DFT-r2SCAN run on CuLaP2Se6 monolayer isostructural with monolayer CuInP2S6, P up, relaxed from a polar starting geometry (remark: the same calculation in r2SCAN+rVV10 missed its lab check; another form is lower than the polar one) finished: mobile-ion displacement above the layer middle = 1.289 Å